Crystal & Symmetry & Theory & Result \\
\hline
BaCoGa & P21/m & r2SCAN+SOC & barium orbital moment m_orb for the [0.64 0 1] spin direction -0.001 μ_B; cobalt orbital moment m_orb for the [0.64 0 1] spin direction 0.074 μ_B; μ_orb of Ba (spins ∥ b) -0.006 μ_B \\
MgVPd6 & P4/mmm & r2SCAN+SOC & V orbital moment for magnetization along the c axis 0.020 μ_B; μ_orb of V (spins ∥ a) 0.021 μ_B \\
Co2NiPt8 & C2/m & r2SCAN+SOC & cobalt orbital moment m_orb for the [0.29 0 1] spin direction 0.066 μ_B; nickel orbital moment m_orb for the [0.29 0 1] spin direction 0.018 μ_B; cobalt orbital moment m_orb for the [−0.90 0 1] spin direction 0.057 μ_B; nickel orbital moment m_orb for the [−0.90 0 1] spin direction 0.032 μ_B \\
HfMoO4 & I41/amd & r2SCAN+SOC & Mo orbital moment for magnetization along the c axis -0.069 μ_B; O orbital moment for magnetization along the c axis 0.002 μ_B; μ_orb of Mo (spins ∥ a) -0.067 μ_B; μ_orb of O (spins ∥ a) 0.002 μ_B \\
SrIr2O6 & P-31m & r2SCAN+SOC & orbital moment μ_L of O with magnetisation parallel to [210] 0.021 μ_B; iridium orbital moment m_orb for the [0 0.60 1] spin direction 0.062 μ_B; oxygen orbital moment m_orb for the [0 0.60 1] spin direction 0.027 μ_B \\
Sr2MnBr6 & P21/c & r2SCAN+SOC & manganese orbital moment m_orb for the [1 0 0.12] spin direction 0.014 μ_B; μ_orb of Mn (spins ∥ b) 0.014 μ_B \\
NiTi2Te4 & C2/m & r2SCAN+SOC & nickel orbital moment m_orb for the [0.54 0 1] spin direction 0.060 μ_B; titanium orbital moment m_orb for the [0.54 0 1] spin direction -0.002 μ_B; nickel orbital moment m_orb for the [−0.32 0 1] spin direction 0.035 μ_B; titanium orbital moment m_orb for the [−0.32 0 1] spin direction -0.004 μ_B \\
SrMn2Si2 & I4/mmm & r2SCAN+SOC & Mn orbital moment for magnetization along the c axis 0.008 μ_B; μ_orb of Mn (spins ∥ a) 0.011 μ_B \\
Ti2CrAg & P4/mmm & r2SCAN+SOC & Cr orbital moment for magnetization along the c axis -0.017 μ_B; μ_orb of Cr (spins ∥ a) -0.014 μ_B \\
V4CrFe & P4/mmm & r2SCAN+SOC & Fe orbital moment for magnetization along the c axis 0.033 μ_B; μ_orb of Fe (spins ∥ a) 0.033 μ_B \\
Sr2FeO3Br & P4/nmm & r2SCAN+SOC & Fe orbital moment for magnetization along the c axis 0.017 μ_B; orbital moment μ_L of Fe with magnetisation parallel to [110] 0.018 μ_B \\
CoRh2Pd & R3m & r2SCAN+SOC & Pd orbital moment for magnetization along the c axis 0.016 μ_B; μ_orb of Co (spins ∥ a) 0.082 μ_B; μ_orb of Pd (spins ∥ a) 0.017 μ_B \\